First-principles data

Calculations on a nanosheet of yttrium indium selenide (YInSe3) (R3m, rhombohedral) (number of layers: 3) with LDA (remark: doubtful) yield an electron work function of 4.0 eV.